First-principles data

- surface step CCCH2CHC(O)O* + O* → CCCH2CC(O)O* + OH* on the (100) face of iridium: optB88-vdW//rev-vdW-DF2 (remark: the same calculation in rev-vdW-DF2 missed its lab check) activation barrier from the separately adsorbed reactants 1.29 eV
- the reaction Ru(hfac)2(CO)2* + H* → Ru(hfac)(CO)2* + Hhfac* on Ru(0001) precovered with 5.0 H per nm², 1.59 nm² cell, Hhfac: hexafluoroacetylacetone (enol), hfac: hexafluoroacetylacetonate: optB88-vdW//rev-vdW-DF2 (remark: the same calculation in rev-vdW-DF2 missed its lab check on clean surfaces' barriers; the layer rearranges into a higher form than its reference, and a lower one may exist; the search may have missed a lower arrangement of the layer; DFT didn't follow the whole path) activation barrier from the separately adsorbed reactants 1.20 eV
- reaction Rh(acac)(cod)* + O* → Rh(cyclo[CH2CH2CHCHCH2CHCHCH])(acac)* + OH* on Rh(211) precovered with 7.9 O per nm², 1.78 nm² cell, acac: acetylacetonate, cod: 1,5-cyclooctadiene: optB88-vdW//rev-vdW-DF2 (remark: the same calculation in rev-vdW-DF2 missed its lab check on clean surfaces' barriers; the surface itself rearranges; the layer rearranges into a higher form than its reference, and a lower one may exist) activation barrier from the separately adsorbed reactants 1.92 eV
- reaction of adsorbed Al(CH3)3 with adsorbed MoF5 to form adsorbed Al(CH3)3F and MoF4 on Mo(110): RPBE//rev-vdW-DF2 (remark: only an estimate, as no saddle converged; further bonds break past the saddle) activation barrier from the separately adsorbed reactants 0.95 eV